{"compound": "CrFe₂S₄", "space_group": "P-1", "method": "PBEsol+DMFT", "largest lasting moment of a d shell in the paramagnet [μB]": 1.414, "largest instantaneous moment of a d shell [μB]": 2.339, "mass enhancement of the quasiparticles": 2.325}
{"compound": "Zr₂MnIr₂NiAl₂", "space_group": "Fmm2", "method": "PBEsol", "calculated band gap [eV]": 0.00}
{"compound": "NiAu₆", "space_group": "R-3m", "method": "PBEsol", "volume [Å³ per atom]": 16.2}
{"compound": "K₃CrO₈", "space_group": "I-42m", "method": "PBEsol", "formation energy [eV per atom]": -1.25}
{"compound": "γ-MoC", "space_group": "P-6m2", "system": "+5.4% shear, axes [0001] and [11-20]", "experiment": "unstrained MoC (NaCl type, Fm-3m): band gap = 0 eV (a metal, no gap)", "method": "HISS", "calculated band gap [eV]": 0.00}
{"compound": "Y₄As₃Bi", "space_group": "Cmmm", "method": "MS-PBEl", "density of states within about 0.2 eV of the Fermi level [states/eV per atom]": 0.108}
{"compound": "Nb₂MoO₈", "space_group": "Cmm2", "method": "r2SCAN", "volume [Å³ per atom]": 14.0}
{"compound": "LiHfPtGa", "space_group": "F-43m", "method": "HSE06", "remark": "doubtful: two programs disagree under PBEsol", "extinction coefficient at 589 nm": 0.000, "refractive index at 193 nm": 2.518, "extinction coefficient at 193 nm": 2.326}
{"compound": "MgSbTe₂Br", "space_group": "C2/m", "system": "constrained to the MgSbTe₂I lattice", "method": "GW (G₀W₀@r2SCAN)", "calculated band gap [eV]": 2.00}
{"compound": "In3Ga2As2Sb3", "space_group": "C2", "method": "r2SCAN", "mean distance from the As site to its 4 nearest neighbours [Å]": 2.610}
{"compound": "Bi₆O₈S", "space_group": "R-3", "method": "PBEsol", "median energy of the optical transitions [eV]": 4.782}
{"compound": "Na₄HgP₂", "space_group": "R-3m", "system": "-1.5% uniaxial deformation along [0001]", "method": "PBEsol", "remark": "doubtful", "mean electronic relative permittivity": 6.105, "long-wavelength refractive index (mean over directions)": 2.471}
{"compound": "Ag₃Cu₃Ga₂", "space_group": "Pmmm", "method": "BEEF-vdW", "density of states within about 0.2 eV of the Fermi level [states/eV per atom]": 0.319}
{"compound": "Sr₂Co₃O₅", "space_group": "Immm", "method": "MACE-MPA-0 (machine-learned potential)", "bulk modulus [GPa]": 89}
{"compound": "Ag2SiSe3", "space_group": "P21/c", "method": "MACE-MPA-0 (machine-learned potential)", "volume [Å³ per atom]": 25.1}
{"compound": "CoNi₄Ru₂Al₄", "space_group": "P3m1", "method": "r2SCAN", "net magnetic moment [μB per atom]": 0.32}